Simulation summary

1. Sc2TeSe2 (Fddd, no. 70): HSE06 with spin-orbit coupling HSE06+SOC band gap 0.38 eV, E_inv (HSE06, negative for inverted bands) 1.08 eV